First-principles data

When the gas-phase dissociative ionization e⁻ + Ru(CNMe) → Ru + CNMe⁺ + 2 e⁻ (CNMe: methyl isocyanide) is calculated with ωB97M-V//ωB97X-D3(BJ) (remark: not checked against measurements; an atom's spin-orbit lowering may be too small), the thermodynamic energy threshold E_thr at 0 K is 13.17 eV.
When HCOOH adsorbed on OH-terminated amorphous SiO2 (4.1 OH nm⁻²) (molecular adsorbate, areal density 0.69 nm⁻²) is calculated with HSE06-D3//r2SCAN+rVV10 (remark: the same calculation in r2SCAN+rVV10 missed its lab check; one small patch, and a learned potential made the glass; the surface is metastable, as it has a lower form), the binding energy to the surface (negative if bound) is -0.90 eV.